Calculated properties

## Mn7CoGa2 (space group Pmn2_1, no. 31)
r2SCAN results
enthalpy of formation: -0.10 eV per atom

## K4Ca2Sb2Te (space group I4/mmm, no. 139), start: HSE06
GW (G0W0 from HSE06) results
computed bandgap energy: 2.81 eV

## Lu2Os2Rh3B4 (space group Fmmm, no. 69)
r2SCAN results
total magnetic moment per atom: 0.00 μ_B/atom

## Cu2TiCl6 (space group R-3, no. 148)
HSE06 results
computed minimum vertical gap between the valence and conduction bands: 1.99 eV

## SrNbO3 (space group Pnma, no. 62)
r2SCAN results
mass density: 5.80 g cm⁻³
energy relative to competing phases: -1 meV atom⁻¹
E_coh: 6.45 eV per atom
density of states at the Fermi energy: 0.26 per eV per atom

## Ni2CrTiO6 (space group R3, no. 146), transition: Curie
r2SCAN fit to orders results
Weiss temperature θ from a fit to spin-configuration energies: -279 K

## ScVH4 (space group P6_3/mmc, no. 194)
r2SCAN results
volume: 7.8 Å^3/atom

## chalcopyrite CuBS2
r2SCAN results
total magnetic moment per atom: 0.00 μ_B/atom

## soluble anhydrite (CaSO4) (space group P6_222, no. 180)
evGW0 results
computed bandgap energy: 9.79 eV

## Ti4VAlTe2 (space group I4/mcm, no. 140)
r2SCAN results
volume: 17.3 Å^3/atom

## EuSO4 (space group I4_1/a, no. 88)
PBEsol results
Hubbard-I f-to-conduction-band excitation energy: 3.5 eV

## NaSbTeSe (space group Cm, no. 8)
HSE06+D3 results
enthalpy of formation: -0.61 eV per atom